First-principles data

Task: estimate the r²SCAN result for Heusler Ni2MnSn.
Answer: DOS at the Fermi level (SOC included) 0.51 per eV per atom